Calculated properties

harmonic transition-state theory on RPBE//rev-vdW-DF2 predicts that BF_ads → B_ads + F_ads on the (110) surface of molybdenum has a log10 of the forward rate constant in s⁻¹ (200 °C) of -3.7, a log10 of the forward rate constant in s⁻¹ (300 °C) of -0.9, a log10 of the forward rate constant in s⁻¹ (400 °C) of 1.1 and a log10 of the backward rate constant in s⁻¹ (300 °C, per site at unit coverages) of 4.3.
harmonic transition-state theory on optB88-vdW//rev-vdW-DF2 predicts that Me-amd* + NH3* → HMe-amd* + NH2* on the Ru(10-15) surface (HMe-amd: N,N'-dimethylacetamidine, Me-amd: N,N'-dimethylacetamidinate) (remark: the same calculation in rev-vdW-DF2 missed its lab check on barriers) has a log10 of the forward rate constant in s⁻¹ (200 °C, per site at unit coverages) of 3.5, a log10 of the forward rate constant in s⁻¹ (300 °C, per site at unit coverages) of 4.9, a log10 of the forward rate constant in s⁻¹ (400 °C, per site at unit coverages) of 5.8 and a log10 of the backward rate constant in s⁻¹ (300 °C, per site at unit coverages) of 6.2.
harmonic transition-state theory on r2SCAN+rVV10//rev-vdW-DF2 predicts that the reaction Rh(MeCp)* + H* → Rh* + MeCpH* on Rh(211) (MeCpH: 1-methylcyclopentadiene) (remark: the same calculation in rev-vdW-DF2 missed its lab check on barriers; the saddle is only one stage's, and another may be higher; the barrier may be too low, as DFT didn't follow the whole path; DFT didn't follow the whole path; the slab's lower magnetic state isn't used) has a log10 of the forward rate constant in s⁻¹ (200 °C, per site at unit coverages) of -5.0, a log10 of the forward rate constant in s⁻¹ (300 °C, per site at unit coverages) of -2.0, a log10 of the forward rate constant in s⁻¹ (400 °C, per site at unit coverages) of 0.1 and a log10 of the backward rate constant in s⁻¹ (300 °C, per site at unit coverages) of 3.4.